Simulation summary

GeSiO4 in Cmmm, orthorhombic (ε_[100] = +1.5%, uniaxial) was studied in rigid-ion Morse (force field), where its energy relative to the unstrained cell equals 2.048 meV/atom and its uniaxial stress, positive in tension equals 4.835 GPa.